| Crystal | Symmetry | System | Functional | Vacuum work function [eV] |
|---|---|---|---|---|
| La2PdAl6 | P-3m1 | (10-10) surface, 5.2 Å film | PBEsol | 2.8 |